Simulation summary

crystal & system & functional & remark & forward barrier E$_{a}$,fwd, referenced to the adsorbed reactant [eV] \\
\hline
the reaction Mo(cyclo[C(CHCH3)CHCHCHCHCH])* → Mo* + cyclo[C(CHCH3)CHCHCHCHCH]* on Mo(110) & - & r²SCAN+rVV10//rev-vdW-DF2 & the same calculation in rev-vdW-DF2 missed its lab check; close to its periodic image, so may depend on the cell's size & 0.63 \\
reaction tmm* → CH2C(CH)CH2* + H* on Ru(10-11) & tmm: trimethylenemethane & optB88-vdW//rev-vdW-DF2 & the same calculation in rev-vdW-DF2 missed its lab check & 0.53 \\